Calculated properties

- Ba$_3$Ga$_2$As$_4$ in Pnma: HSEsol static dielectric constant 19.9
- Fe$_7$Ni$_5$ in Cmmm: r²SCAN ρ 8.29 g/cc, energy relative to competing phases 55 meV per atom, cohesive energy 4.70 eV per atom, DOS at E$_F$ 0.69 per eV per atom
- BeZnSi$_2$P$_4$ in I$\bar{4}$, temperature: 300, grain: 20, mass of: Zn, mass: 112.4: Boltzmann equation in r²SCAN, with Zn's mass set to 112.4 κ$_l$,avg (300 K, BTE, r2SCAN, mass of one element modified) 30.28 W/(m K), phonon thermal conductivity κ$_{ph}$ in the highest-κ direction at 300 K, from the Boltzmann equation with r2SCAN and a modified mass for one element 31.32 W/(m K), smallest principal component of the lattice thermal conductivity tensor at 300 K from the Boltzmann transport equation with r²SCAN and a modified mass for one element 28.19 W/(m K), lattice thermal conductivity anisotropy κ$_{max}$/κ$_{min}$ at 300 K with one element's mass changed (BTE, r2SCAN) 1.11, mean phonon thermal conductivity of the isotopically pure crystal at 300 K from the Boltzmann transport equation in r2SCAN, with the mass of one element altered 32.43 W/(m K), mean phonon Γ/ω at 300 K (r2SCAN BTE, atomic mass of one species altered) 0.39 %
- Zr$_2$RhAl$_3$(12$\bar{3}$2) surface in R$\bar{3}$m: r²SCAN E$_{surf}$ 2.00 J/m2
- CaRuO$_4$ in Pbcn, gap: own, wavelength: 248, period: 100, width: 30, height: 150: r²SCAN, with independent particles index of refraction of the film at 248 nm 2.15, film extinction coefficient at 248 nm 0.91
- Ba$_2$SrTeO$_6$ in R$\bar{3}$, gap: HSE06, wavelength: 180, thickness: 500: r²SCAN with independent particles and HSE06's gap, where absorption reaches 1 per μm (remark: by direct transitions alone, 0.62 eV above the indirect gap) photon energy at which the absorption coefficient reaches 1 μm⁻¹ 5.90 eV
- ordered Sr$_{0.5}$Ca$_{0.5}$Al$_2$ in F$\bar{4}$3m: r²SCAN square root of the Fermi-surface average of v_F² 7.94 10⁵ m/s, ħω_p,a 5.62 eV, b-axis plasma energy ħω_p 5.62 eV, c-axis plasma frequency 5.62 eV
- La4Sb3S in P2/c: r²SCAN+rVV10 bulk modulus 62 GPa
- CsBiMo$_2$O$_8$ (cesium bismuth molybdate) in P2/c: HSE06 calculated bandgap energy 3.54 eV
- Mn$_{12}$Ge$_5$ in I4/m, wavelength: 633, thickness: 10: r²SCAN CIELAB a* − b* -6.6
- benitoite-type BaSi$_4$O$_9$: r²SCAN calculated bandgap energy 5.05 eV
- YRh$_3$B$_2$ in P6/mmm: Meep, on r²SCAN wire-grid polarisation extinction ratio for 248 nm light 28.9 dB, TM transmittance of the wire-grid polarizer at 248 nm 44 %
- Si$_2$(CN$_2$)N$_2$ in Aea2: r²SCAN+rVV10 ρ 2.25 g/cc, energy relative to competing phases 101 meV per atom, cohesive energy 6.02 eV per atom
- Ti3VS6 in R-3: r²SCAN calculated bandgap energy 0.00 eV; vs expt.: V0.3333TiS2 (alloy): band gap = 0 eV (a metal, no gap)
- Si$_2$BP in I$\bar{4}$2d, temperature: 900, bands: hse06, carriers: electrons, doping: 19: AMSET without the carriers' screening of phonons (r²SCAN's bands fitted to HSE06's, with spin-orbit coupling) Seebeck coefficient calculated with AMSET at 900 K and an electron concentration of 10¹⁹ cm⁻³ -414 uV/K, n-type PF_max at 900 K calculated with AMSET 59.9 μW/(cm K²), (S²σ)_max along the best-performing axis (n-type, T = 900 K, AMSET) 75.7 μW/(cm K²), AMSET peak σS² along the most favourable axis divided by σS² along the least favourable axis at equal n-type doping and 900 K 2.7, zT_max (n-type, 900 K, assumed κ$_{lat}$) 2.11
- delafossite LuAgO$_2$: r²SCAN κ$_L$ along a at 300 K (BTE, r2SCAN) 11.65 W/(m K), component of the lattice thermal conductivity tensor along b at 300 K (DFT-r2SCAN, BTE) 11.65 W/(m K), lattice thermal conductivity along the c axis at 300 K (BTE, r2SCAN) 14.58 W/(m K), r2SCAN BTE mean free path Λ$_{50}$ at 50% thermal conductivity accumulation at 300 K 56.3 nm, isotope-pure κ$_{ph}$ at T = 300 K, averaged over directions (BTE, r2SCAN) 12.68 W/(m K), Γ$_{4ph}$/Γ$_{total}$ of heat-carrying phonons at 300 K (r2SCAN, BTE) 26.2 %
- Zr$_2$NiAs$_2$ in P6$_3$/mmc: r²SCAN+rVV10 transport spin polarisation P$_t$ (negative for minority spin) 0.00 %, square root of the Fermi-surface average of v_F² 4.93 10⁵ m/s, ħω_p (minimum over directions) 2.34 eV, resistivity scaling figure of merit ρ$_0$ × λ 45.8 10⁻¹⁶ Ω m², ρλ along the best axis 45.0 10⁻¹⁶ Ω m², (ρλ)_max (worst axis) 46.3 10⁻¹⁶ Ω m²
- ordered CaTe$_{0.75}$S$_{0.25}$ in R3m: r²SCAN+rVV10 κ$_L$ along a at 300 K (BTE, r2SCAN) 1.74 W/(m K), component of the lattice thermal conductivity tensor along b at 300 K (DFT-r2SCAN, BTE) 1.74 W/(m K), lattice thermal conductivity along the c axis at 300 K (BTE, r2SCAN) 0.57 W/(m K), r2SCAN BTE mean free path Λ$_{50}$ at 50% thermal conductivity accumulation at 300 K 7.6 nm, isotope-pure κ$_{ph}$ at T = 300 K, averaged over directions (BTE, r2SCAN) 1.36 W/(m K), Γ$_{4ph}$/Γ$_{total}$ of heat-carrying phonons at 300 K (r2SCAN, BTE) 15.2 %
- rhombohedral Mn$_5$Al$_8$: r²SCAN modulus of elasticity in shear 62 GPa, Young's modulus of elasticity 150 GPa
- Hf$_6$NiSn$_2$ in P$\bar{6}$2m: r²SCAN total magnetic moment per atom 0.00 μB per atom
- Ti$_3$W in Fm$\bar{3}$m: r²SCAN modulus of elasticity in shear 17 GPa, Young's modulus of elasticity 49 GPa
- BaLu$_2$O$_4$ in Cmcm: HSE06 lattice thermal conductivity (LTC) along the highest-LTC direction, HSE06-BTE, 300 K 9.25 W/(m K)
- Sc6Se5 in C2/m: r²SCAN smallest principal value of the phonon-limited resistivity tensor at 300 K 108.43 uOhm cm
- Mn3(SeO3)4 in P-1: r²SCAN+U+rVV10 bulk modulus 29 GPa